Computed values

DFT (PBEsol) run on triclinic Cu4Hg2SiGeS4Se4 (#1) finished: energy of mixing from Cu2HgGeS2Se2 and Cu2HgSiS2Se2 in the C2 structure = 1.291 meV/atom